{"compound": "Sc2H2ClBr3", "space_group": "P3m1", "method": "DFT (LDA)", "remark": "without LO-TO splitting", "highest phonon wavenumber at q = 0 (without LO–TO splitting) [cm-1]": 1192}
{"compound": "Al4P3As", "space_group": "Amm2", "method": "DFT-PBEsol", "remark": "without LO-TO splitting", "highest phonon wavenumber at q = 0 (without LO–TO splitting) [cm-1]": 426}
{"compound": "GaIn2PSb2", "space_group": "P-4m2", "method": "SOGGA11", "remark": "without LO-TO splitting", "highest phonon wavenumber at q = 0 (without LO–TO splitting) [cm-1]": 283}
{"compound": "InNi2Mg", "space_group": "P6_3/mmc", "method": "PET-OMat-S (machine-learned potential)", "remark": "without LO-TO splitting", "highest phonon wavenumber at q = 0 (without LO–TO splitting) [cm-1]": 307}
{"compound": "Mo3TaTi2", "space_group": "Cmmm", "method": "DFT-HSE06", "remark": "without LO-TO splitting", "highest phonon wavenumber at q = 0 (without LO–TO splitting) [cm-1]": 259}
{"compound": "Cu2CaBaP2", "space_group": "P-3m1", "method": "DFT-r2SCAN", "remark": "without LO-TO splitting", "highest phonon wavenumber at q = 0 (without LO–TO splitting) [cm-1]": 263}
{"compound": "Mg2AgInSe4", "space_group": "I-42m", "system": "-1.5% biaxial strain in the (100) plane", "method": "PET-OMat-S (machine-learned potential)", "remark": "without LO-TO splitting", "highest phonon wavenumber at q = 0 (without LO–TO splitting) [cm-1]": 273}
{"compound": "Al6NP5", "space_group": "Pmm2", "method": "DFT-PBEsol", "remark": "without LO-TO splitting", "highest phonon wavenumber at q = 0 (without LO–TO splitting) [cm-1]": 639}
{"compound": "Mg2SnSiAs4", "space_group": "I-4", "method": "DFT-PBEsol", "remark": "without LO-TO splitting", "highest phonon wavenumber at q = 0 (without LO–TO splitting) [cm-1]": 377}
{"compound": "Be2Si2P3As", "space_group": "C2", "method": "PET-OMAD-S (machine-learned potential)", "remark": "without LO-TO splitting", "highest phonon wavenumber at q = 0 (without LO–TO splitting) [cm-1]": 596}
{"compound": "MgScIrSi", "space_group": "F-43m", "method": "DFT-r2SCAN", "remark": "without LO-TO splitting", "highest phonon wavenumber at q = 0 (without LO–TO splitting) [cm-1]": 348}
{"compound": "RuNO2F6", "space_group": "Cmmm", "system": "P = 4.5 GPa", "method": "rVV10", "remark": "doubtful: it relaxed to a cell whose proportions differ from the given one's by over 8%; without LO-TO splitting", "highest phonon wavenumber at q = 0 (without LO–TO splitting) [cm-1]": 2325}
{"compound": "MnPt", "space_group": "Pm-3m", "system": "in the unit cell of NiMn", "method": "DFT-r2SCAN", "remark": "without LO-TO splitting", "highest phonon wavenumber at q = 0 (without LO–TO splitting) [cm-1]": 302}
{"compound": "SnPb4STe4", "space_group": "R-3m", "system": "(10-10) biaxial strain, ε = +2%", "method": "DFT-HSE06", "remark": "without LO-TO splitting", "highest phonon wavenumber at q = 0 (without LO–TO splitting) [cm-1]": 183}
{"compound": "LuTeCl", "space_group": "P4/nmm", "method": "DFT-r2SCAN", "remark": "without LO-TO splitting", "highest phonon wavenumber at q = 0 (without LO–TO splitting) [cm-1]": 285}
{"compound": "Al5NbTi2", "space_group": "Pmmm", "method": "DFT-HSE06", "remark": "without LO-TO splitting", "highest phonon wavenumber at q = 0 (without LO–TO splitting) [cm-1]": 362}